When CuCoAlSe4 (P4122) is calculated with r2SCAN meta-GGA, the Drude plasma energy ħΩ_p is 1.79 eV, the v_F,rms is 2.05 ×10⁵ m/s, the figure of merit ρ_0λ is 33.0 ×10⁻¹⁶ Ω m², the minimum plasma frequency is 1.64 eV, the maximum plasma energy ħω_p is 1.86 eV and the product of resistivity and electron mean free path along the most favourable axis is 31.7 ×10⁻¹⁶ Ω m².

We ran r2SCAN meta-GGA on Pd₃Sr₂Ge₄Si (P-4m2) and found that its ε_2^inter(3 eV) is 9.1 and its ε_2^inter(5 eV) is 7.3.

We ran r2SCAN meta-GGA on MgAg2Ga (P4/mmm) and found that its resistivity–mean free path product along the worst axis is 13.7 ×10⁻¹⁶ Ω m².

When Rh₂Y₂Ca (P4/mbm) is calculated with r2SCAN meta-GGA, the shear modulus μ is 21.3 GPa, the elastic modulus (E) is 58.6 GPa, the Poisson's ratio ν is 0.38, the ρ_calc is 6.16 g/cm3, the modulus of hydrostatic compression is 79.4 GPa and the universal anisotropy index A^U is 0.82.

We ran r2SCAN meta-GGA on recoil-free γ-ray resonance absorption by gadolinium-155 in IrMgGd₄ (F-43m) and found that its average Mössbauer isomer shift (IS) referenced to a source in a matrix of SmPd₃ is 0.10 mm/s.

When In₅Ru₂Sc₄ (P2/m) is calculated with r2SCAN meta-GGA, the avg. Bader charge (Sc) is 1.45 e, the avg. Bader charge (Ru) is -1.63 e and the avg. Bader charge (In) is -0.51 e.

We ran r2SCAN meta-GGA on Ti4InSn (C2/m) and found that its electric field gradient V_zz at In is 9.69 ×10²¹ V/m², its EFG asymmetry parameter η at the In site is 0.47, its magnitude of the In quadrupole coupling constant is 181 MHz, its highest zero-field quadrupole resonance frequency of the In nuclei is 29.6 MHz, its electric field gradient V_zz at Sn is 12.9 ×10²¹ V/m² and its EFG asymmetry parameter η at the Sn site is 0.07.

When InCo₂La (Pmma) is calculated with r2SCAN meta-GGA, the avg. Bader charge (La) is 1.31 e, the avg. Bader charge (Co) is -0.34 e and the avg. Bader charge (In) is -0.62 e.